First-principles data

harmonic transition-state theory on rev-vdW-DF2 predicts that I2(ads) → 2 I(ads) on Co(0001) (remark: this method missed its lab check on barriers; no saddle, as the path falls straight to the products; a reactant or product has no intact minimum) has a log10 of the backward rate constant in s⁻¹ (300 °C, per site at unit coverages) of -12.2.